Calculations on a neutral S vacancy (site 4 of 8) in Al4GeSiS10 (Pmn21) (32-atom cell) with GGA-PBE yield a mean outward shift of the defect site's first shell of neighbours of -0.103 Å and a largest shift of a host atom of 0.842 Å.